- Ag<sub>2</sub>HgGeS<sub>2</sub>Te<sub>2</sub> [No. 42], Br<sub>Te</sub> defect, on 1 of 8 sublattice sites: WC (remark: doubtful: it includes the strain energy of another functional's geometry) substitution energy -0.34 eV
- chalcopyrite MgSiP2 [I-42d], Ru substituting for Si, 1 in 10: LAK (remark: doubtful: it includes the strain energy of another functional's geometry) substitution energy 1.17 eV
- Sr<sub>7</sub>In<sub>3</sub>O<sub>2</sub> [No. 10], Sn<sub>In</sub> defect (next to 2 In and 10 Sr), on 1 of 6 sublattice sites: r²SCAN substitution energy -0.51 eV
- Sr<sub>3</sub>Ga<sub>3</sub>Ge<sub>2</sub>TaO<sub>14</sub> [No. 150], Si<sub>Ga</sub> defect, on 1 of 6 sublattice sites: GGA-PBEsol substitution energy -0.86 eV